First-principles data

non-crystalline InGaZnO4 formed by cooling at 3 kelvin per picosecond, O atom (bonded to 1 In, 1 Ga and 2 Zn; to 1 In, 1 Ga and 1 Zn without the defect; 3.80 Å from the defect) at an O vacancy (charge 0; the missing O was bonded to 1 In and 2 Ga; nearest metals Ga at 1.7 Å, In at 1.9 Å, Ga at 2.4 Å, In at 3.3 Å and Ga at 3.4 Å) | HSE06 on r2SCAN geometries (remark: such values missed their lab check; a learned potential made the glass) | ¹⁷O quadrupole coupling constant (C_Q): -2.34 MHz